Computed values

r²SCAN+D3(BJ) gives Ga2Sb2S3Te3 [R-3m] a near-Fermi-level density of states (DOS, window half-width ≈ 0.2 eV) of 0.187 states/eV per atom.